Q: What does RPBE on rescaled rev-vdW-DF2 geometries give for Ag substituted for one Si atom 0.6 Å below the Si-terminated hexagonal MoSi2(10-11) surface (remark: the same calculation in rev-vdW-DF2 missed its lab check on pure metals)?
A: The substitution energy of Ag for Si relative to bulk Ag and bulk Si is 0.81 eV and the energy of segregation from the corresponding site 4.5 Å deep to this site (negative if favorable) is -1.78 eV.

Task: estimate the rev-vdW-DF2 result for Nb-doped ferromagnetic Ni(111) (one Ni site substituted, 4.0 Å below the surface) (remark: this method missed its lab check on pure metals).
Answer: substitution energy ΔE_sub (Nb source: solid Nb, Ni sink: bulk ferromagnetic Ni) -0.75 eV

Q: What does PBEsol on r2SCAN geometries give for substitutional palladium on an zirconium site in a-Zr41Si11N48 (arithmetic mean over sites) (remark: not checked against measurements; a learned potential made the glass)?
A: The substitution energy relative to bulk Pd and bulk Zr is 3.20 eV.

Q: What does RPBE on r2SCAN geometries give for substitutional rhenium on an titanium site in a-TiSi (arithmetic mean over sites) (remark: not checked against measurements; a learned potential made the glass)?
A: The substitution energy relative to bulk Re and bulk Ti is 0.89 eV.